Formula	Case	Method	Remark	Film-to-electrode N transfer energy ΔE [eV]
shorted metal-insulator-metal capacitor with IrAl(110) electrodes and a wurtzite AlN(0001) dielectric	8 cation planes thick, CsCl-type IrAl strained to fit the film, abrupt single-domain model, polarized from bottom to top, with one N moved from the film's outermost layer into the electrode at the bottom interface, one per 83 Å², neutral cell	LDA on r2SCAN+rVV10 geometries	not checked against measurements; the electrode is strained by up to 5.8%; an electrode reconstructed; the defect may be spread over several sites	2.74
shorted parallel-plate capacitor made of (0001)-oriented WZ Al$_{0.67}$Sc$_{0.33}$N and (111)-oriented, titanium-terminated TiN electrodes	8 cation planes thick, ordered alloy with zigzag chains of the rarer cation, rock-salt TiN strained to fit the film, abrupt single-domain model, polarized from bottom to top, with one N moved from the film's outermost layer into the electrode at the bottom interface, one per 55 Å², neutral cell	RPBE on r2SCAN+rVV10 geometries	not checked against measurements; the electrode is strained by up to 5.6%	7.87